Simulation summary

| Formula | Case | Method | Remark | Result |
|---|---|---|---|---|
| SiH(CH3)2(ads) → SiHCH3(ads) + CH3(ads) on Ru(0001) | - | RPBE//rev-vdW-DF2 | not checked against measurements; a bond is so stretched that an adsorbate may be little more than its pieces | reaction energy (each species adsorbed separately) -0.34 eV |
| the aqueous cleavage of the Ge-O bond of Ge(OGeH3)(OH)2-OGeH3 (a cluster model of GeO2) by F⁻ | 3 further explicit waters, etchant at 1 mol/L, associative path | LC-ωPBE-D3(BJ)/SMD//B3LYP-D4 | this method missed its lab check; the change with temperature is unreliable | log10 of the Eyring rate per bond in s⁻¹ (80 °C, 1 mol/L of etchant) -0.5 |
| polar orthorhombic (Pca21) ZrO2 with B on 12.5% of the cation sites and compensating vacancies on 3.12% of the O sites | stress-free, one quasi-random Zr28B4O62 cell | PBEsol | not checked against measurements; the polar phase is strongly distorted | mean optical permittivity 5.08 |
| hydroxylated monoclinic ZrO2(-111), with 4.5 bridging OH per nm² | O atom (bonded to H and C, and to Zr of the surface; donating an H bond to O) of intact adsorbed iPrOH, coverage 0.75 per nm² | HSE06 ΔSCF on r2SCAN+rVV10 geometries | not checked against measurements; a bond of the surface opens | core-level O 1s binding-energy shift (relative to O bonded to H and C in gaseous iPrOH) -1.45 eV |
| reaction CH3CH(CH3)N* + O* → CH3C(CH3)N* + OH* on the Cu(111) surface | - | harmonic transition-state theory on r2SCAN+rVV10//rev-vdW-DF2 | the same calculation in rev-vdW-DF2 missed its lab check on barriers | log10 of the forward rate constant in s⁻¹ (200 °C, per site at unit coverages) 4.2; log10 of the forward rate constant in s⁻¹ (300 °C, per site at unit coverages) 5.8; log10 of the forward rate constant in s⁻¹ (400 °C, per site at unit coverages) 6.9; log10 of the backward rate constant in s⁻¹ (300 °C, per site at unit coverages) -2.0 |
| short-circuited ZrN(111)/HfO2(001)/ZrN(111) capacitor with a polar Pca2_1 film and N-terminated electrodes | monodomain film of 8 cation layers, rocksalt ZrN electrodes strained to the film lattice, sharp interfaces, P relative to cubic fluorite | PBEsol with a finer k-mesh on r2SCAN+rVV10 geometries | the same calculation in HSE06 missed its lab check; the electrode is strained by up to 6.9%; an electrode reconstructed | electron barrier (interface that the polarization points away from) 2.33 eV; electron barrier (interface that the polarization points toward) 3.47 eV; hole barrier (interface that the polarization points away from) 2.12 eV; hole barrier (interface that the polarization points toward) 0.98 eV |
| pair of neutral He and N atoms in vacuum | state: lowest found, energy reference: free atoms | scalar-relativistic LDA | not checked against measurements | interaction energy (0.25 Å apart) 262.8 eV; interaction energy (0.3 Å apart) 175.4 eV; interaction energy (0.35 Å apart) 119.3 eV; interaction energy (0.4 Å apart) 82.23 eV; interaction energy (0.45 Å apart) 57.32 eV; interaction energy (0.5 Å apart) 40.36 eV |
| amorphous InGaZnO4 (cooled at 270 K/ps) | O atom (bonded to 2 In, 1 Ga and 1 Zn; 3.82 Å from the defect) at an O vacancy (charge 0; the missing O was bonded to 3 In and 1 Ga; nearest metals In at 1.5 Å, In at 2.1 Å, In at 2.4 Å, Ga at 2.8 Å and In at 3.7 Å) | LAK on r2SCAN geometries | such values missed their lab check; a learned potential made the glass | quadrupole coupling C_Q of ¹⁷O 3.33 MHz |
| the reaction Ti(CH3)2(Cp)* → Ti(CH3)2* + (Cp)* on Si-terminated C54-TiSi2(111) | - | harmonic transition-state theory on optB88-vdW//rev-vdW-DF2 | the same calculation in rev-vdW-DF2 missed its lab check on barriers; the path may rise further; only an estimate, as no saddle converged | log10 of the forward rate constant in s⁻¹ (200 °C) 1.0; log10 of the forward rate constant in s⁻¹ (300 °C) 3.0; log10 of the forward rate constant in s⁻¹ (400 °C) 4.4 |
| amorphous oxide with a metal composition of In:Ga:Zn = 5:1:3 | In atom (bonded to 4 O; to 5 O without the defect; 2.19 Å from the defect) at an O vacancy (charge 0; the missing O was bonded to 4 In; nearest metals In at 1.8 Å, In at 2.2 Å, In at 2.3 Å, In at 2.5 Å and In at 3.7 Å) | r²SCAN | not checked against measurements; a learned potential made the glass; with the core hole its sign may differ | initial-state In 1s binding-energy shift (relative to its element's mean in the defect-free film) 0.54 eV; initial-state In 1s binding-energy shift (relative to the same atom without the defect) 0.37 eV |
| conversion of singlet distorted octahedral [TiF2(OH)2(H2O)2] to singlet trigonal bipyramidal [TiF2(OH)2(H2O)] in aqueous solution | stoichiometry completed with H₂O(l) | PBE0-D3(BJ)/SMD//B3LYP-D4 with no outer waters | not checked against measurements | standard Gibbs energy change at 25 °C 1.2 kJ/mol |
| pair of neutral Zn and Pd atoms in vacuum | unrestricted formalism, lowest electronic state obtained | scalar-relativistic r2SCAN | - | expectation value of S² (2.2 Å apart) 0.00 |